At the DFT-r2SCAN level, an In atom (neighbours O at 2.04, 2.06, 2.07 and 2.09 Å; nearest metal In at 3.04 Å; 2.32 Å from the defect) at an O vacancy (charge +1; the missing O was bonded to 2 In and 1 Ga; nearest metals Ga at 1.8 Å, In at 2.3 Å, In at 2.6 Å, Zn at 2.7 Å and Ga at 3.1 Å) in amorphous InGaZnO4 of low density (4.75 g/cm³) (remark: not checked against measurements; a learned potential made the glass; this method's Ga and In couplings were 30 to 70% too small in two measured radicals; the isotropic part lacks core polarization; this form is never the stable one in HSE06) shows an isotropic hyperfine interaction with the indium-115 nucleus of 258 MHz, a smallest-magnitude principal value of the ¹¹⁵In hyperfine tensor of 244 MHz, a middle eigenvalue of the In-115 hyperfine matrix (ordered by magnitude) of 248 MHz and an A_max(¹¹⁵In) (hyperfine principal value of largest magnitude) of 280 MHz.